{"formula": "C₁₇H₁₂Cl₂N₂O₂Pb", "sg": "P1̄", "xc": "r2SCAN+rVV10", "electron mass (at 2° from a) [m_e]": 6.2, "electron mass (along c) [m_e]": 10}
{"formula": "CrO₆ScTa", "sg": "P4₂nm", "xc": "r2SCAN+U", "electron mass (in the ab plane) [m_e]": 5.8, "electron mass (along c) [m_e]": 5.1}
{"formula": "Tl4VCl7", "sg": "C2/m", "xc": "r2SCAN+U+rVV10", "electron mass (along c) [m_e]": 23}
{"formula": "FeLiO₆Pu", "sg": "P4₂nm", "xc": "r2SCAN", "electron mass (in the ab plane) [m_e]": 26, "electron mass (along c) [m_e]": 30}
{"formula": "AuGaS₂", "sg": "R3̄m", "xc": "r2SCAN", "electron mass (in the ab plane) [m_e]": 0.25, "electron mass (along c) [m_e]": 0.34}
{"formula": "iron oxyfluoride", "sg": "P4₁2₁2", "xc": "r2SCAN+U", "electron mass (in the ab plane) [m_e]": 26, "electron mass (along c) [m_e]": 1.6}
{"formula": "In2Se3", "sg": "C2/m", "experiment": "In2Se3 (phase not stated): electron mass = 0.24 m_e", "xc": "r2SCAN+rVV10", "electron mass (at 7° from the normal to the bc plane) [m_e]": 0.31, "electron mass (at 7° from c) [m_e]": 0.68, "electron mass (along b) [m_e]": 1.2}
{"formula": "K₂Np₃O₁₂Ti", "sg": "R3̄m", "xc": "r2SCAN", "electron mass (in the ab plane) [m_e]": 2.5}